Calculated properties

With r2SCAN+SOC, we obtain for Ru₂LaGeSi in I4mm (remark: doubtful: it includes the strain energy of another functional's geometry) a formation energy per atom of -0.85 eV/atom.

With PBEsol, we obtain for GaAuZr₄ in P4/mcc a stiffness matrix element C33 of 184.6 GPa, a stiffness matrix element C44 of 54.39 GPa, an isotropic Poisson ratio (VRH) of 0.361, a speed of sound (longitudinal, polycrystalline) of 4.502 km/s, a vt (polycrystal) of 2.100 km/s and an elastic Debye temperature θD of 258.8 K.

With LDA, we obtain for the (001) surface plane of In₂S₂Se in C2/c (11.9 Å film) an electron affinity χ of 5.43 eV.

With PBEsol, we obtain for the (010) surface plane of CdAg₂GeSeTe₃ in Cm (8.8 Å film) an IP of 5.21 eV.